Calculations on defect complex of an oxygen vacancy and an added chlorine atom near the a-HfO2/a-SiO2 heterointerface (z = 2.7 Å into amorphous HfO2, with z = 0 at interface 1) with HISS (remark: one site in one model; shallow levels aren't counted) yield a stable charge with the Fermi level at the VBM of amorphous HfO2 of 3 e and a stable charge with the Fermi level at the CBM of amorphous HfO2 of -3 e.